1. Fe₆Ge₆Lu in P6/mmm: PBE net spin moment 0.0 Bohr magnetons per atom
2. FeO₆Sb₂Ti in Pmm2: RPBE (remark: not the ground state) net spin moment 0.4 Bohr magnetons per atom
3. MnCuGa2 in P4/mmm: PBEsol net spin moment 0.6 Bohr magnetons per atom
4. Co in Fm3̄m: r²SCAN net spin moment 1.9 Bohr magnetons per atom; vs experimental value: saturation moment per atom 1.7 μB (fcc, bulk phase value)
5. O₈Ti₃V in P4̄m2: LDA net spin moment 0.1 Bohr magnetons per atom
6. HfMoTe₈Zr₂, sheet: PBE net spin moment 0.1 Bohr magnetons per atom
7. Ag₂CrO₄V in P2/c: PBE+U net spin moment 0.0 Bohr magnetons per atom
8. MnNi₃Pt₄ in P4mm: PBEsol net spin moment 0.8 Bohr magnetons per atom
9. FeMn₃Si₄ in R3: revPBE net spin moment 0.4 Bohr magnetons per atom
10. NiFe in C2/m: optB86b-vdW net spin moment 1.6 Bohr magnetons per atom; vs experimental value: Fe0.5Ni0.5 (alloy, Fm-3m): saturation moment per atom 1.56 μB (single crystal, 300 K, disordered, volume magnetization)
11. Co₆Si₃Sn₃Ti in P3m1: PBE net spin moment 0.0 Bohr magnetons per atom
12. Ga₃V in Pm3̄n, P = 15 GPa: PBE (remark: not the ground state) net spin moment 0.1 Bohr magnetons per atom